Calculated properties

Compound, Space group, System, Theory, Remark, Result
uncovered TiN(100) compared with amorphous SiO₂ having an OH density of 4.1 nm⁻², -, "initial uptake of RuO4 after the inhibitor 1,2,4-triazole (100 Pa; a full layer wherever it stays), P_prec = 10 Pa", transition-state theory on optB88-vdW//r2SCAN+rVV10 (no better than guessing on published processes), "r2SCAN+rVV10 missed its lab check on sticking probabilities; first steps on ideal surfaces, not a film's selectivity; one patch of a glass that a learned potential made; the limits are for a further step that takes 1 s or no time; the slab has a lower form; this approach missed its lab check on selectivity; uptake on TiN(100) is rough", lower bound on log10 of the TiN(100):SiO₂ uptake-rate ratio at 150 °C -6.0; lower bound on log10 of the TiN(100):SiO₂ uptake-rate ratio at 250 °C -4.7; upper limit of the common logarithm of the ratio of the uptake rate on the (100) surface of TiN to that on SiO₂ at 150 °C 6.1; upper limit of the common logarithm of the ratio of the uptake rate on the (100) surface of TiN to that on SiO₂ at 250 °C 7.3
tantalum arsenide TaAs, I4₁md, "free-standing (112) slab, 0.67 nm thick,, Ta-terminated upper face, dissimilar lower face, 6 atomic layers", r2SCAN, "magnetic here, unlike the bulk, perhaps spuriously; functionals differ widely on its moments", DOS at EF 0.410 states/(eV atom)
C₂H₂ adsorbed on hydroxylated α-cristobalite SiO₂(101) with 4.9 single Si–OH groups per nm², -, molecularly adsorbed at 0.61 per nm², r2SCAN+rVV10, "at best metastable, as a reacted form is lower in r2SCAN+rVV10", surface distortion energy 0.16 eV; adsorbate deformation energy 0.01 eV; ΔE_int of the deformed adsorbate and slab -0.51 eV; non-local dispersion part of the adsorption energy -0.09 eV; zero-point energy change upon adsorption (ΔZPE) 0.03 eV; highest harmonic ν̃ of the adsorbate 3467 cm^-1
phosphosilicate glass with one P to eight Si (modelled as Si32P4O74), -, "reaction Si-O + HBr → Si-Br + H-O of one molecule with one Si-O bond, lowest found in a search over such bonds", r2SCAN+rVV10, "barely checked against measurements; the glass is a bond-switching model; probably about 0.2 eV too low, to judge by coupled cluster on molecules", relative TS energy ΔETS (w.r.t. the gas-phase reactant and guest-free glass) 0.54 eV